DFT results

When a single Al adatom at a densely packed step edge of Au(100) is calculated with transition-state theory on RPBE with r2SCAN+rVV10's prefactor (remark: the same calculation in r2SCAN+rVV10 missed its lab check on barriers; a lower route may have been missed; a lower site may have been missed; the prefactor is assumed, and may be tenfold off), the Γ_ex per path for step descent at 25 °C is 0.093 s⁻¹, the Γ_ex per path for step descent at 100 °C is 58 s⁻¹, the Γ_ex per path for step descent at 250 °C is 90000 s⁻¹ and the Γ_ex per path for step descent at 400 °C is 5.3e+06 s⁻¹. We ran r2SCAN on a pair of substitutional tungsten (replacing molybdenum) and interstitial oxygen atoms in molybdenum (Mo) [Im-3m, no. 229] (supercell of 108 sites, pair distance 2.05 Å, 2 shared host neighbours, O with 3 neighbouring Mo) and found that its closest O-Mo contact is 1.94 Å. When interstitially incorporated Ru in amorphous SrTiO3 (charge state q = +1, lowest-energy site per supercell, averaged over supercells) is calculated with r2SCAN (remark: this method missed its lab check; a learned potential made the glass), the d_NN of Ru is 1.96 Å. We ran r2SCAN on Co replacing Y (CoY) in cubic yttrium oxide (Y site in a shell of 6 O, mean radius 2.28 Å, charge states -1 and -2 with net moments of 3 μB and 2 μB respectively, the -1 state being metastable) (remark: one vibration describes it poorly; such values missed their lab check) and found that its dimensionless Huang–Rhys coupling constant S for the defect relaxing in charge state -1 from its charge -2 geometry is 52, its ħΩ (charge -1, -1/-2 configuration coordinate) is 22 meV and its ħΩ (charge -2, -1/-2 configuration coordinate) is 20 meV. We ran rev-vdW-DF2 on the band of the symmetric N-C stretch of CH3 bonded to N (3 modes per cell) at the reacting site after the step Ge-O-H* + Hf(NMe2)4 → Ge-O-Hf(NMe2)3* + HNMe2 (earlier: GeCl4 binds at O-H and loses Cl as HCl, then H2O replaces the grafted group's Cl with OH, releasing HCl (three times)) on α-cristobalite SiO2(101) with 4.9 single silanols per nm² (1.6 nm² cell) (remark: not checked against measurements; the product may have lower forms) and found that its infrared intensity I_⊥ (per cell, field perpendicular to the surface plane) is 100 km/mol. When B in an interstitial position (B_i) in hafnium carbide (HfC) [Fm-3m, no. 225] (B at the most stable site, with 3 C and 1 Hf neighbors, relative to α-rhombohedral boron) is calculated with RPBE on rescaled r2SCAN geometries (remark: not checked against measurements), the heat of solution without zero-point correction is 2.80 eV. When a complex of a missing Ge atom and H in an interstitial position (V_Ge–H_i) in alpha-quartz germanium dioxide (charge -1, C1 symmetry, local vibrational mode: the 2nd highest of 5, a bend or wag of H across its bond to O) is calculated with HSE06 at r2SCAN's lattice, the harmonic frequency calculated in the 72-atom host supercell with one k-point is 1279 cm^-1. When AlEt3 adsorbed on fluorinated rutile SnO2(110), with 4.7 terminal F and 4.7 bridging F per nm² (coverage 0.78 per nm², reacted: its Al on 2 F, rearranged, and in the adsorbate 1 Al-C bond opened and 1 C-C bond formed) is calculated with RPBE-D3//r2SCAN+rVV10 (remark: not checked against measurements; electrons probably enter the slab's conduction band, so it's sensitive to the cell and method; depends on the slab's thickness; counts from the monomer, though the vapour can be largely dimers), the reactive adsorption energy relative to the gas-phase molecule (negative = exothermic) is -4.69 eV.